First-principles data

O interstitial defect in a low-density amorphous InGaZnO4 network (5.53 g cm⁻³), charge 0, as a peroxide ion, with O bonded to Ga at 1.91 Å, Zn at 2.02 Å, and O bonded to Zn at 1.90 Å, In at 2.20 Å by r2SCAN (remark: a learned potential made the glass) → interatomic distance in the O–O bond 1.474 angstrom, largest harmonic vibrational wavenumber with only the defect atoms free to move 902 cm⁻¹, mean Bader atomic charge QB of the specified O atoms -0.70 e